Q: What does r2SCAN+rVV10 give for C5H5Cs in #62?
A: The frequency of the highest phonon mode is 3215 cm-1, the DOS-weighted average phonon frequency ωav is 1091 cm-1, the first-moment Debye temperature is 2092 K, the widest gap in the phonon density of states is 1681 cm-1, the ZPE is 202.8 meV atom⁻¹ and the cv at 298 K is 0.553 J g⁻¹ K⁻¹.

Q: What does DFT-r2SCAN give for Cr3RhN in #221?
A: The 1D u_rms(Cr) at 0 K is 0.043 Å, the 1D u_rms(Rh) at 0 K is 0.037 Å and the 1D u_rms(N) at 0 K is 0.048 Å.